La4BiSe3 in Pmmm was studied in r2SCAN+rVV10, where its N(EF) with SOC equals 0.57 per eV per atom.
Nb14MoPd in P4/mmm was studied in DFT-r2SCAN, where its electronic density of states at the Fermi level N(EF) equals 0.91 per eV per atom.
Within DFT-r2SCAN, RuIr in Pmma is found to have an ε2 at 3 eV excluding the intraband (Drude) term of 30 and an ε2 at 5 eV excluding the intraband (Drude) term of 8.5.
Within r2SCAN+rVV10 shifted to the HSE06 gap, Cs2CaCuCl6 in I4/mmm is found to have a calculated optical absorption onset relative to Eg of 0.10 eV, an optical absorption edge at 10 μm⁻¹ (direct transitions only) of 3.32 eV, an α at 589 nm (direct transitions only) of 0.00 per μm and a limiting efficiency of a 0.5-micrometre-thick solar cell based on the direct absorption spectrum of 8.0 %.
PtTe in R-3m was studied in r2SCAN+rVV10, where its elastic tensor component C11 equals 109 GPa, its elastic tensor component C12 equals 60.0 GPa, its elastic tensor component C13 equals 32.5 GPa, its elastic tensor component C33 equals 54.2 GPa, its elastic tensor component C44 equals 1.5 GPa and its elastic tensor component C14 equals -2.5 GPa.
Within DFT-r2SCAN, Ti6Ni7Al16 in Fm-3m is found to have a Bader partial charge averaged over Ti sites of 1.08 e, a Bader partial charge averaged over Ni sites of -3.70 e and a Bader partial charge averaged over Al sites of 1.21 e.
Nd6PuO12 in R-3 was studied in r2SCAN shifted to the HSE06 gap, where its long-wavelength limit of the optical refractive index n∞ equals 2.03, its electronic contribution to the dielectric constant equals 4.11, its refractive index at 589 nm equals 2.08, its long-wavelength refractive-index anisotropy equals 0.049, its optical anisotropy Δn (589 nm) equals 0.056 and its optical absorption edge at 1 μm⁻¹ (direct transitions only) equals 3.34 eV.
CaIrAs in I41md was studied in DFT-r2SCAN, where its real part ε1 of the complex permittivity for 633 nm light equals -0.12 and its imaginary permittivity ε″ at 633 nm equals 12.
Within r2SCAN+rVV10, Tl2Cu2UTe4 in C2/m is found to have a formation energy per atom of -0.5 eV/atom.
Within DFT-HSE06, ZrSe2S in P21/m is found to have a calculated direct band gap of 1.38 eV and a calculated SOC-corrected band gap of 1.22 eV.
Ta9Nb2 in C2/m was studied in DFT-r2SCAN, where its Bader partial charge averaged over Ta sites equals -0.04 e and its Bader partial charge averaged over Nb sites equals 0.17 e.
Within DFT-r2SCAN, YCrRh4Ga2 in P4/mmm is found to have a Vzz at the Y nucleus of 1.57 ×10²¹ V/m², an asymmetry parameter of the electric field gradient at Y of 0.11, a Vzz at the Cr nucleus of 2.47 ×10²¹ V/m², an asymmetry parameter of the electric field gradient at Cr of 0.05, a Cr quadrupolar coupling magnitude of 8.97 MHz and a highest zero-field quadrupole resonance frequency of the Cr nuclei of 4.49 MHz.
C8H11N3O4 in P21 was studied in r2SCAN+rVV10, where its volume per atom equals 8 Å³/atom.
Within DFT-r2SCAN, CaCo4Sn4Ge2 in I-42m is found to have a ħω_p of 2.70 eV, a Fermi velocity vF (rms) of 3.40 ×10⁵ m/s, a ρλ of 24.5 ×10⁻¹⁶ Ω m², a lowest free-carrier plasma energy of 2.11 eV, a maximum plasma frequency of 2.96 eV and a resistivity–mean free path product along the best axis of 20.9 ×10⁻¹⁶ Ω m².
Zr2Ir3Ge in R-3m was studied in DFT-r2SCAN, where its N(EF) with SOC equals 0.51 per eV per atom.
Zn2InGa6 in C2/m was studied in DFT-r2SCAN, where its real part ε1 of the complex permittivity for 633 nm light equals -43 and its imaginary permittivity ε″ at 633 nm equals 31.
Within DFT-r2SCAN, ScZrC in C2/m is found to have a ρλ along the worst axis of 47.5 ×10⁻¹⁶ Ω m².
Within DFT-r2SCAN, LiCeSn2 in Cmcm is found to have a max. atomic-sphere spin moment ms of 1.08 Bohr magnetons.
Within DFT-r2SCAN, CuP2 in C2/c is found to have an ε2 at 3 eV excluding the intraband (Drude) term of 16 and an ε2 at 5 eV excluding the intraband (Drude) term of 10.
Rb2MgSnSe4 in I-42m was studied in r2SCAN+rVV10, where its volume per atom equals 29 Å³/atom.
Within DFT-r2SCAN, ordered IrGa0.2Al0.8 in P4/mmm is found to have an ε2 at 0.5 eV excluding the intraband (Drude) term of 21, an ε2 at 0.75 eV excluding the intraband (Drude) term of 29, an ε2 at 1 eV excluding the intraband (Drude) term of 28, an ε2 at 1.25 eV excluding the intraband (Drude) term of 24, an ε2 at 1.5 eV excluding the intraband (Drude) term of 20 and an ε2 at 2 eV excluding the intraband (Drude) term of 14.
Within r2SCAN+rVV10, IrPtBi4 in P2/m is found to have a ħω_p of 6.61 eV, a Fermi velocity vF (rms) of 8.71 ×10⁵ m/s, a ρλ of 10.4 ×10⁻¹⁶ Ω m², a lowest free-carrier plasma energy of 5.90 eV, a maximum plasma frequency of 7.17 eV and a resistivity–mean free path product along the best axis of 9.02 ×10⁻¹⁶ Ω m².
Sr2BN2F in Pnma was studied in DFT-r2SCAN, where its Bader partial charge averaged over Sr sites equals 1.60 e, its Bader partial charge averaged over B sites equals 2.07 e, its Bader partial charge averaged over N sites equals -2.20 e and its Bader partial charge averaged over F sites equals -0.87 e.
AuInSb in P3m1 was studied in r2SCAN+rVV10, where its ρλ along the worst axis equals 9.12 ×10⁻¹⁶ Ω m².
Within DFT-r2SCAN, RbTlSbF5 in Cmcm is found to have a 5s orbital population per Sb atom (occupied states) of 1.6, a centroid of the occupied Sb 5s PDOS (E_VBM = 0) of -5.32 eV, a 5p orbital population per Sb atom (occupied states) of 1.3, a centroid of the occupied Sb 5p PDOS (E_VBM = 0) of -3.77 eV, a 2p orbital population per F atom (occupied states) of 5.6 and a centroid of the occupied F 2p PDOS (E_VBM = 0) of -3.36 eV.
Within r2SCAN+rVV10, SrSb in P63/mmc is found to have a nearest-neighbour Sb–Sb distance of 3.26 Å and a shortest Sr–Sb distance of 3.37 Å.
Cs2PoF6 in P-3m1 was studied in DFT-r2SCAN, where its me* (∥ ab) equals 1.9 mₑ and its electron effective mass along [001] equals 5.2 mₑ.
Within DFT-r2SCAN, ScMnPt2 in P4/mmm is found to have a volume per atom of 16 Å³/atom.
PtAu6In in Amm2 was studied in DFT-r2SCAN, where its bare Drude plasma energy equals 6.52 eV, its lowest bare plasma energy over all polarisations equals 5.32 eV, its plasmonic figure of merit −ε′/ε″ at 633 nm equals 0.99, its solar energy absorption of an opaque layer equals 28 %, its visible light transmittance of a 10 nm film equals 34 % and its hyperbolic bandwidth equals 0.00 eV.
Within r2SCAN+rVV10, Sr2BiGaTe5 in Cmc21 is found to have an electron band mass of 0.20 mₑ.
MoAlGe in P3212 was studied in DFT-r2SCAN, where its volume per atom equals 15 Å³/atom.
Fe5Al4Si in P4/mmm was studied in DFT-r2SCAN, where its Vzz at the Si nucleus equals -1.01 ×10²¹ V/m² and its asymmetry parameter of the electric field gradient at Si equals 0.00.